First-principles data

[r²SCAN] Cr2CoTl2Se6 (C2/m): nearest neighbours (Co–Se) = 2.42 Å, nearest neighbours (Cr–Se) = 2.51 Å, nearest neighbours (Tl–Se) = 3.18 Å
[r²SCAN] Ga5Co10Mn4Ti (R-3m): nearest neighbours (Mn–Co) = 2.42 Å, nearest neighbours (Co–Ga) = 2.44 Å, nearest neighbours (Ti–Co) = 2.48 Å